Simulation summary

Formula & Symmetry & System & Theory & Remark & Result \\
\hline
ZnInGaO4 & R3m & Ge on In's site, ordered model, charge +1, no free-carrier scattering, 1e20 defects/cm³ & PBEsol (partly with r²SCAN force constants) + T-matrix and Boltzmann transport & the same calculation in r2SCAN missed its lab check on dopants that give free carriers; the defect's scattering is probably a little low; the real, disordered material conducts heat much less well & mean phonon-defect scattering rate (3 THz) 21 ns⁻¹ \\
wurtzite InN & P63mc & Y on In's site, neutral, 1e20 defects/cm³ & PBEsol (partly with r²SCAN force constants) + T-matrix and Boltzmann transport & the same calculation in r2SCAN missed its lab check; the host's gap nearly or wholly closes in this functional & mean phonon-defect scattering rate (0.5 THz) 0.021 ns⁻¹; mean phonon-defect scattering rate (1 THz) 0.30 ns⁻¹; mean phonon-defect scattering rate (1.5 THz) 1.4 ns⁻¹; mean phonon-defect scattering rate (2 THz) 4.1 ns⁻¹; mean phonon-defect scattering rate (3 THz) 6.3 ns⁻¹; mean phonon-defect scattering rate (4 THz) 15 ns⁻¹ \\
c-boron nitride & - & W$_\text{i}$, neutral defects at 1e20 cm⁻³ & r²SCAN + T-matrix and Boltzmann transport & this method missed its lab check & mean phonon-defect scattering rate (3 THz) 14 ns⁻¹; mean phonon-defect scattering rate (4 THz) 110 ns⁻¹; mean phonon-defect scattering rate (6 THz) 810 ns⁻¹; mean phonon-defect scattering rate (8 THz) 440 ns⁻¹; mean phonon-defect scattering rate (12 THz) 330 ns⁻¹; mean phonon-defect scattering rate (16 THz) 280 ns⁻¹ \\
beta-trisilicon tetranitride & - & S$_\text{N}$, N position 2c on the triad axis, defect charge -1, n$_{defect}$ = 1 × 10²⁰ cm⁻³, carrier–phonon scattering omitted & r²SCAN + T-matrix and Boltzmann transport & this method missed its lab check on dopants that give free carriers; the defect's scattering is probably a little low; this method makes the pure crystal's conductivity far too high & mean phonon-defect scattering rate (2 THz) 0.58 ns⁻¹; mean phonon-defect scattering rate (3 THz) 7.7 ns⁻¹; mean phonon-defect scattering rate (4 THz) 12 ns⁻¹; mean phonon-defect scattering rate (6 THz) 180 ns⁻¹; mean phonon-defect scattering rate (8 THz) 170 ns⁻¹; mean phonon-defect scattering rate (12 THz) 140 ns⁻¹ \\
zinc-blende ZnSe & F$\bar{4}$3m & Al$_\text{Zn}$, defects of charge +1 at 1 × 10²⁰ cm⁻³, no scattering by free electrons or holes & HSE06 (partly with r²SCAN force constants) + T-matrix and Boltzmann transport & the same calculation in r2SCAN missed its lab check on dopants that give free carriers; the defect's scattering is probably a little low & mean phonon-defect scattering rate (0.5 THz) 0.012 ns⁻¹; mean phonon-defect scattering rate (1 THz) 0.23 ns⁻¹; mean phonon-defect scattering rate (1.5 THz) 2.3 ns⁻¹; mean phonon-defect scattering rate (2 THz) 19 ns⁻¹; mean phonon-defect scattering rate (3 THz) 57 ns⁻¹ \\
cubic diindium trioxide & - & Cd$_\text{In}$, In(C2) site, q = -1, without phonon-carrier scattering, n$_{def}$ = 1e20 cm⁻³ & r²SCAN + T-matrix and Boltzmann transport & this method missed its lab check on dopants that give free carriers; the defect's scattering is probably a little low & mean phonon-defect scattering rate (0.5 THz) 0.0043 ns⁻¹; mean phonon-defect scattering rate (1 THz) 0.073 ns⁻¹; mean phonon-defect scattering rate (1.5 THz) 0.45 ns⁻¹; mean phonon-defect scattering rate (2 THz) 2.3 ns⁻¹; mean phonon-defect scattering rate (3 THz) 20 ns⁻¹; mean phonon-defect scattering rate (4 THz) 22 ns⁻¹ \\
wurtzite zinc monoxide & - & Ru$_\text{Zn}$, defects of charge +2 at 1 × 10²⁰ cm⁻³, no scattering by free electrons or holes & r²SCAN + T-matrix and Boltzmann transport & this method missed its lab check on dopants that give free carriers; the defect's scattering is probably a little low; the longest shear waves are probably too slow & mean phonon-defect scattering rate (0.5 THz) 0.13 ns⁻¹; mean phonon-defect scattering rate (1 THz) 3.8 ns⁻¹ \\
MgO & Fm-3m & interstitial Zn, neutral, 1e20 defects/cm³ & PBEsol (partly with r²SCAN force constants) + T-matrix and Boltzmann transport & the same calculation in r2SCAN missed its lab check & mean phonon-defect scattering rate (2 THz) 9.8 ns⁻¹; mean phonon-defect scattering rate (3 THz) 380 ns⁻¹; mean phonon-defect scattering rate (4 THz) 140 ns⁻¹; mean phonon-defect scattering rate (6 THz) 300 ns⁻¹; mean phonon-defect scattering rate (8 THz) 270 ns⁻¹; mean phonon-defect scattering rate (12 THz) 320 ns⁻¹ \\
beta-gallium sesquioxide & C2/m & Gd$_\text{Ga}$, neutral defects on octahedrally coordinated Ga sites at 1×10²⁰ cm⁻³ & r²SCAN + T-matrix and Boltzmann transport & this method missed its lab check & mean phonon-defect scattering rate (1.5 THz) 15 ns⁻¹; mean phonon-defect scattering rate (2 THz) 140 ns⁻¹; mean phonon-defect scattering rate (3 THz) 110 ns⁻¹; mean phonon-defect scattering rate (4 THz) 67 ns⁻¹; mean phonon-defect scattering rate (6 THz) 65 ns⁻¹ \\
monoclinic hafnium(IV) oxide & - & N$_\text{O}$, O3c site, q = +4, 1 unpaired e⁻, off-site N (interstitial-like, next to a vacancy), no phonon–free-carrier scattering, n$_{d}$ = 1×10^20 cm⁻³ & r²SCAN + T-matrix and Boltzmann transport & this method missed its lab check on dopants that give free carriers; the defect's scattering is probably a little low; leaves out scattering by the defect's spin or reorientation; the host's anharmonic force constants fit less well than usual & mean phonon-defect scattering rate (1.5 THz) 10 ns⁻¹; mean phonon-defect scattering rate (2 THz) 34 ns⁻¹; mean phonon-defect scattering rate (3 THz) 98 ns⁻¹; mean phonon-defect scattering rate (4 THz) 130 ns⁻¹; mean phonon-defect scattering rate (6 THz) 170 ns⁻¹; mean phonon-defect scattering rate (8 THz) 180 ns⁻¹ \\
zinc-blende gallium(III) antimonide & - & N$_\text{Sb}$, neutral defects at 1e20 cm⁻³ & r²SCAN + T-matrix and Boltzmann transport & this method missed its lab check & mean phonon-defect scattering rate (0.5 THz) 0.048 ns⁻¹; mean phonon-defect scattering rate (1 THz) 1.1 ns⁻¹; mean phonon-defect scattering rate (1.5 THz) 19 ns⁻¹; mean phonon-defect scattering rate (2 THz) 100 ns⁻¹; mean phonon-defect scattering rate (3 THz) 59 ns⁻¹ \\
3C-carborundum & - & Br$_\text{C}$, defects of charge +1 at 1 × 10²⁰ cm⁻³, no scattering by free electrons or holes & PBEsol (partly with r²SCAN force constants) + T-matrix and Boltzmann transport & the same calculation in r2SCAN missed its lab check on dopants that give free carriers; the defect's scattering is probably a little low; from a small supercell, whose images affect the defect strongly & mean phonon-defect scattering rate (2 THz) 0.87 ns⁻¹; mean phonon-defect scattering rate (3 THz) 11 ns⁻¹; mean phonon-defect scattering rate (4 THz) 400 ns⁻¹; mean phonon-defect scattering rate (6 THz) 90 ns⁻¹; mean phonon-defect scattering rate (8 THz) 120 ns⁻¹; mean phonon-defect scattering rate (12 THz) 100 ns⁻¹ \\